Crystal  Symmetry  Case  Theory  Remark  Result
MgY8S4  I4/m  (101) surface, 3.7 Å film  LDA  -  work function 2.7 eV
HfZr$_{4}$Ag  P4/mmm  (110) slab, 6.6 Å thick layer  GGA-PBEsol  -  work function 3.9 eV
LaCuHf2N4  Cmcm  As substituting for N (next to 4 Hf), 1 in 16  HSE  -  substitution energy 2.5 eV
Sr$_{2}$MgZn$_{4}$Si$_{3}$  P-4m2  neutral interstitial N (N$_{i}$), relative to the pure elements, supercell of 30 atoms  r²SCAN  -  defect formation energy -0.1 eV
Ge4Te3SSe4  P1  -  PET-MAD-S 1.6+D3(BJ) (machine-learned potential)  doubtful: the cell and its end members may not have kept one structure  energy of mixing from GeSSe and GeTeSe in the P21/c structure 6.386 meV/atom
yttrium tetraboride  P4/mbm  (101) slab, 6.9 Å thick layer  TM  -  density of states within about 0.2 eV of the Fermi level 0.180 states/eV per atom
ditungsten trinitride  Cm  Sn-on-W substitution (SnW) (site 1 of 3), 1-in-12 replacement  BEEF-vdW  -  density of states within about 0.4 eV of the Fermi level 0.200 states/eV per atom
Ti$_{3}$NiAgAl  I4/mmm  -  MACE-MPA-0 (machine-learned potential)  -  volume 16 Å³/atom